Calculated properties

Ti4Pt4SiGe3 [P-43m] was studied in hybrid DFT (HSE06) (remark: doubtful: it includes the strain energy of another functional's geometry), where its ΔH_mix relative to TiPtGe (F-43m) and TiPtSi (F-43m) equals -0.594 meV/atom.